Calculated properties

Ag2GeP2 [I-42d] by r2SCAN meta-GGA → Ag 4d PDOS per atom integrated over occupied states 9.8, centroid of the occupied Ag 4d PDOS (E_F = 0) -4.86 eV, Ge 4s PDOS per atom integrated over occupied states 1.3, centroid of the occupied Ge 4s PDOS (E_F = 0) -10.40 eV, Ge 4p PDOS per atom integrated over occupied states 2.5, P 3p PDOS per atom integrated over occupied states 3.9
Rb2Cr2O9As2 [Pnma] by r2SCAN+U → Rb 4p PDOS per atom integrated over occupied states 6.0, band center ε_4p − E_VBM of occupied Rb states -9.64 eV, Cr 3d PDOS per atom integrated over occupied states 4.1, band center ε_3d − E_VBM of occupied Cr states -2.46 eV, As 4s PDOS per atom integrated over occupied states 0.5, band center ε_4s − E_VBM of occupied As states -9.63 eV
PbNi2Ho2 [Cmmm] by r2SCAN meta-GGA → Ho 5d PDOS per atom integrated over occupied states 2.2, centroid of the occupied Ho 5d PDOS (E_F = 0) -2.42 eV, Ni 3d PDOS per atom integrated over occupied states 8.9, centroid of the occupied Ni 3d PDOS (E_F = 0) -1.95 eV, Pb 6s PDOS per atom integrated over occupied states 1.5, centroid of the occupied Pb 6s PDOS (E_F = 0) -9.07 eV
RbAcSiS4 [P21/m] by r2SCAN+rVV10 → S 3p PDOS per atom integrated over occupied states 4.7, band center ε_3p − E_VBM of occupied S states -1.74 eV
In2O5P [P-1] by r2SCAN meta-GGA → O 2p PDOS per atom integrated over occupied states 4.9, band center ε_2p − E_VBM of occupied O states -3.57 eV
Ba3SnI2 [C2/m] by r2SCAN+rVV10 → Ba 5p PDOS per atom integrated over occupied states 6.0, band center ε_5p − E_VBM of occupied Ba states -14.24 eV, Sn 5s PDOS per atom integrated over occupied states 1.7, band center ε_5s − E_VBM of occupied Sn states -5.96 eV, Sn 5p PDOS per atom integrated over occupied states 4.5, band center ε_5p − E_VBM of occupied Sn states -0.50 eV
SnNi4La [Cmmm] by r2SCAN meta-GGA → La 5d PDOS per atom integrated over occupied states 2.5, centroid of the occupied La 5d PDOS (E_F = 0) -2.76 eV, La 4f PDOS per atom integrated over occupied states 0.2, centroid of the occupied La 4f PDOS (E_F = 0) -1.82 eV, Ni 3d PDOS per atom integrated over occupied states 8.9, centroid of the occupied Ni 3d PDOS (E_F = 0) -1.81 eV
CuNaF2 [R-3m] by r2SCAN meta-GGA → Cu 3d PDOS per atom integrated over occupied states 9.6, band center ε_3d − E_VBM of occupied Cu states -1.03 eV, F 2p PDOS per atom integrated over occupied states 5.8, band center ε_2p − E_VBM of occupied F states -4.98 eV
Pu3FeBa4O12 [P-1] by r2SCAN+U → Ba 5p PDOS per atom integrated over occupied states 5.9, band center ε_5p − E_VBM of occupied Ba states -12.07 eV, Fe 3d PDOS per atom integrated over occupied states 5.6, band center ε_3d − E_VBM of occupied Fe states -6.41 eV, Pu 6d PDOS per atom integrated over occupied states 1.5, band center ε_6d − E_VBM of occupied Pu states -3.83 eV
ScNi12 [I4/mmm] by r2SCAN meta-GGA → Sc 3d PDOS per atom integrated over occupied states 1.8, centroid of the occupied Sc 3d PDOS (E_F = 0) -2.71 eV, Ni 3d PDOS per atom integrated over occupied states 8.8, centroid of the occupied Ni 3d PDOS (E_F = 0) -2.30 eV
ZnLu2O4 [Fd-3m] by r2SCAN meta-GGA → O 2p PDOS per atom integrated over occupied states 5.0, band center ε_2p − E_VBM of occupied O states -2.19 eV
C6H16CdN2O11 [C2/c] by r2SCAN+rVV10 → C 2p PDOS per atom integrated over occupied states 2.2, band center ε_2p − E_VBM of occupied C states -5.35 eV, O 2p PDOS per atom integrated over occupied states 4.9, band center ε_2p − E_VBM of occupied O states -3.21 eV
C11H10ClNO2S [P-1] by r2SCAN+rVV10 → C 2p PDOS per atom integrated over occupied states 2.7, band center ε_2p − E_VBM of occupied C states -4.39 eV, H 1s PDOS per atom integrated over occupied states 0.7, band center ε_1s − E_VBM of occupied H states -5.21 eV, O 2p PDOS per atom integrated over occupied states 4.5, band center ε_2p − E_VBM of occupied O states -3.50 eV
Zn3B2O6 [C2/c] by r2SCAN meta-GGA → Zn 3d PDOS per atom integrated over occupied states 9.9, band center ε_3d − E_VBM of occupied Zn states -4.31 eV, B 2p PDOS per atom integrated over occupied states 1.0, band center ε_2p − E_VBM of occupied B states -4.87 eV, O 2p PDOS per atom integrated over occupied states 5.2, band center ε_2p − E_VBM of occupied O states -3.36 eV
C11H10N2O5S [P-1] by r2SCAN+rVV10 → C 2p PDOS per atom integrated over occupied states 2.7, band center ε_2p − E_VBM of occupied C states -4.79 eV, H 1s PDOS per atom integrated over occupied states 0.7, band center ε_1s − E_VBM of occupied H states -5.30 eV, O 2p PDOS per atom integrated over occupied states 4.5, band center ε_2p − E_VBM of occupied O states -4.10 eV
Al2Ce3I2 [C2/m] by r2SCAN+rVV10 → Ce 5d PDOS per atom integrated over occupied states 2.2, centroid of the occupied Ce 5d PDOS (E_F = 0) -2.04 eV, Ce 4f PDOS per atom integrated over occupied states 1.2, centroid of the occupied Ce 4f PDOS (E_F = 0) -0.59 eV, Al 3p PDOS per atom integrated over occupied states 2.2, centroid of the occupied Al 3p PDOS (E_F = 0) -1.92 eV